Compound	Symmetry	Case	Theory	Remark	Result
bare Cu(111)	-	band of the C-H stretch of CH bonded to two C and Cu (one mode per cell) at the reacting site after the step aniline → NHPh* + H* (aniline dissociates at a bond to H), 0.9 nm² cell	r2SCAN+rVV10	the product may have lower forms	average length of the stretching bonds 1.089 Å; Cartesian IFC between the bonded atoms in the bond direction 30.8 eV/Å²
germanium-doped tetragonal-phase ZrO2 (P42/nmc), doping level 6.25% of cation sites	-	Zr30Ge2O64 SQS supercell, one configuration, matched to the polar phase's (001) plane at +1% biaxial strain, own lowest-energy orientation	HSE06 on r2SCAN+rVV10 geometries	the same calculation in r2SCAN+rVV10 missed its lab check; the tetragonal cell is distorted, and is tetragonal only on average	relative energy with respect to the ferroelectric Pca2_1 film -11.7 meV per formula unit
α-Al2O3	R-3c	C on O's site next to C on O's site, charge +2, C1 symmetry, local vibrational mode: the only one, mainly a stretch of C-C	PBEsol at r2SCAN's lattice	its lab check passed, but had no case like this	ω_harm 1800 cm^-1
ZnInGaO4	R3m, #160	Au_Zn center	HSE06 hybrid DFT	-	zero-phonon line (ZPL) for hole capture at q = 0 1.99 eV; relaxation energy for hole capture in charge state 0 1.20 eV; average phonon energy ⟨ħω⟩ for hole trapping at a defect of charge 0 51 meV; lower bound on the HR factor for hole capture at charge 0 23.6; classical energy barrier for hole capture by multiphonon emission at charge 0 0.13 eV; emission peak energy for radiative hole capture in charge state 0 0.79 eV
ZnTe	F-43m	W on Zn's site	G0W0 from r2SCAN + r2SCAN+rVV10 relaxation energies	spin-orbit coupling matters here, and is left out; less sure for a partly filled d or f shell; not converged with the cell's size; not checked against measurements	(0/-) level relative to the valence band maximum 2.16 eV
diamond cubic Si	Fd-3m, #227	Y_Si center, defect charge -1, Y relaxes away from the ideal site	HSE06 hybrid DFT	from a small supercell, whose images affect the defect strongly	length of each of the 3 shortest Y–Si contacts, counting neighbors of Y and of its unrelaxed position 2.78 Å; yttrium–silicon separation for the 4th closest Si in the combined coordination environment of Y and its unrelaxed site 2.87 Å
amorphous SiO2 film surface with an areal OH density of 4.1/nm²	-	reaction [C7H18NO2Si]* + Ru(tmm)(CO)3 → [C7H18NO2Si]Ru(tmm)(CO)2* + CO (Ru(tmm)(CO)3 = tricarbonyl(trimethylenemethane)ruthenium) at a full inhibitor layer of (3-aminopropyl)triethoxysilane (bound by APTES + H* → SiC7H18NO2* + C2H6O; 1.4 per nm²), less one molecule per cell,, 1.45 nm² supercell	r2SCAN+rVV10	not checked against measurements; an unconfirmed saddle; one patch of a glass that a learned potential made; the slab has a lower form	ETS − E(separated reactants) 1.54 eV; activation barrier from the adsorbed state 2.33 eV
bare RuAl(110) surface	-	surface Al atom (bonded to 6 Ru and 2 Al, and to Cl and Mo of the adsorbate; level with the adsorbate-free surface's top heavy atom) beside reacted MoCl5 (split into Cl4Mo (on Al and Ru) and Cl (on Al and Ru)), adsorption density 1.00 nm⁻²	r2SCAN+rVV10	other products may be lower	smallest bond length d(Al–Ru) 2.52 Å; d_max(Al–Ru) 2.65 Å; minimum Al–Al bond length 2.92 Å; longest Al–Al bond length 2.94 Å; Al–Cl bond length to the adsorbate 2.62 Å; Al–Mo bond length to the adsorbate 3.13 Å